Within optB88-vdW, a CoIrSrSi2(100) slab in I-4m2 (d_slab = 8.0 Å) is found to have a density of states within about 0.2 eV of the Fermi level of 0.490 states/eV per atom.
Within r2SCAN, a film, in (10-10) orientation, of Sn3Ni2RhSc3 (approximately 13 Å thick, indexed in the ordered unit cell, with Y on the outermost Sc sites) is found to have a density of states within about 0.2 eV of the Fermi level of 0.590 states/eV per atom.
InZn3Ca2 in Cm was studied in r2SCAN, where its density of states within about 0.2 eV of the Fermi level equals 0.436 states/eV per atom.
Within PBEsol, a SnIn2ZnSr(100) slab in I4mm (d_slab = 4.7 Å) (remark: doubtful) is found to have a density of states within about 0.2 eV of the Fermi level of 0.650 states/eV per atom.
a MnTi2Zr(110) slab in P4/mmm (d_slab = 4.2 Å) was studied in PBEsol, where its density of states within about 0.2 eV of the Fermi level equals 1.183 states/eV per atom.
Within TM, the (100) surface of Au6Cu3Ga2 in P-1 (13.7 Å film) (remark: doubtful: the cells may differ in a second way, such as a distortion that only some of them made, so their differences needn't come from the stated change) is found to have a density of states within about 0.2 eV of the Fermi level of 0.351 states/eV per atom.
The (10-10) surface of Nb2RuCo3 in P63/mmc (4.1 Å film) was studied in HSE06, where its density of states within about 0.2 eV of the Fermi level equals 0.457 states/eV per atom, its spin polarisation near the Fermi level equals 31.08 % and its largest spin moment on one atom equals 2.123 μB.
HfPdZn2 in F-43m was studied in r2SCAN, where its density of states within about 0.2 eV of the Fermi level equals 0.376 states/eV per atom and its mean Fermi velocity equals 5.163 10⁵ m/s.